DFT results

compound & space group & case & method & result \\
\hline
InAl$_4$SbAs$_4$ & Imm2 & - & DFT (r2SCAN) & computed smallest direct gap 1.347 eV \\
SrCoO$_6$Cl & P312 & - & PBEsol+U & frequency of the lowest Γ-point optical mode (negative values denote imaginary frequencies) 130.1 cm⁻¹ \\
Hf2TiTe6 & P-3m1 & +2% biaxial strain in the (0001) plane, other dimensions held & HSE06+D3(BJ) & computed bandgap energy 0.00 eV \\
CdZnSi$_2$Sb$_2$P$_2$ & C2 & - & DFT-PBEsol & mean atomic volume 23.8 A^3/atom \\
AgRhSe$_2$ & R-3m & - & HSEsol & computed bandgap energy 0.35 eV \\
Sc2InN & C2/m & - & DFT (r2SCAN) & N(E) within ~0.4 eV of E$_F$ 0.474 states/eV per atom \\
ScTiW$_4$ & F-43m & - & SevenNet-0 (machine-learned potential) & ΔE$_f$ -0.12 eV per atom \\
Ge$_3$Si$_6$C & Cm & +3% uniaxial strain along [001] & hybrid DFT (HSE06) & computed smallest direct gap 0.976 eV; ΔE vs. the undeformed cell 10.79 meV/atom; uniaxial stress σ (positive in tension) 6.101 GPa \\
TaNbP$_2$ & Pmm2 & +1.5% biaxial strain in the (010) plane & DFT (r2SCAN) & mean atomic volume 16.1 A^3/atom \\
BaSr2CaSe4 & P2/m & - & optB88-vdW & computed bandgap energy 2.34 eV \\
CaInP & P3m1 & - & N12 & harmonic mean of the directional hole effective masses 0.305 m_e \\
Hf4InGaN2 & P-6m2 & - & DFT-PBEsol & frequency of the lowest Γ-point optical mode (negative values denote imaginary frequencies) 54.65 cm⁻¹; 300 K lattice-scattering resistivity in the basal plane 21.59 μΩ·cm; ρ$_{ph}$(300 K) along c 60.41 μΩ·cm; electron-phonon coupling parameter 0.322; 300 K electron mean free path 7.826 nm \\